HSE06 run on InGaPAs [Pmm2, orthorhombic], under biaxial strain of -1.6% in the (001) plane finished: lattice parameter a = 4.009 angstrom, lattice parameter b = 4.017 angstrom, c lattice constant = 17.72 angstrom, ρ_calc = 5.069 g/cm3, average nearest-neighbour interatomic distance = 2.454 angstrom, minimum first-shell distance around In = 2.531 angstrom
PBEsol run on NbMo [Pm-3m] finished: lattice parameter a = 3.192 angstrom, ρ_calc = 9.643 g/cm3, average nearest-neighbour interatomic distance = 2.764 angstrom, minimum first-shell distance around Nb = 2.764 angstrom, maximum first-shell Nb–neighbour separation r_max = 2.764 angstrom
r2SCAN run on In4BNP4 [R3m] finished: lattice parameter a = 3.862 angstrom, c lattice constant = 48.19 angstrom, ρ_calc = 4.867 g/cm3, average nearest-neighbour interatomic distance = 2.270 angstrom
r2SCAN run on CuCPS [R3m], R3m order with 40% unlike pairs finished: lattice parameter a = 3.866 angstrom, c lattice constant = 18.17 angstrom, ρ_calc = 2.936 g/cm3, average nearest-neighbour interatomic distance = 1.735 angstrom
r2SCAN run on AlAsS₂ [P2/c, monoclinic], at 6 gigapascals finished: lattice parameter a = 7.818 angstrom, lattice parameter b = 3.324 angstrom, c lattice constant = 5.774 angstrom, ρ_calc = 3.795 g/cm3, average nearest-neighbour interatomic distance = 2.362 angstrom, minimum first-shell distance around As = 2.471 angstrom
r2SCAN run on CdHgZn₂Te₄ [Cm, monoclinic], under biaxial strain of +1% in the (001) plane finished: lattice parameter a = 15.08 angstrom, lattice parameter b = 4.521 angstrom, c lattice constant = 7.681 angstrom, ρ_calc = 6.155 g/cm3, average nearest-neighbour interatomic distance = 2.705 angstrom, minimum first-shell distance around Cd = 2.805 angstrom
r2SCAN run on Cr₃Rh₄ [I4/mmm, tetragonal], under biaxial strain of +3% in the (001) plane finished: lattice parameter a = 2.718 angstrom, c lattice constant = 24.97 angstrom, ρ_calc = 10.22 g/cm3, average nearest-neighbour interatomic distance = 2.538 angstrom, minimum first-shell distance around Rh = 2.527 angstrom, maximum first-shell Rh–neighbour separation r_max = 2.811 angstrom
r2SCAN run on Ca₂CdZnSe₄ [Fmm2, orthorhombic] finished: lattice parameter a = 8.734 angstrom, lattice parameter b = 8.740 angstrom, c lattice constant = 12.69 angstrom, ρ_calc = 3.937 g/cm3, average nearest-neighbour interatomic distance = 2.597 angstrom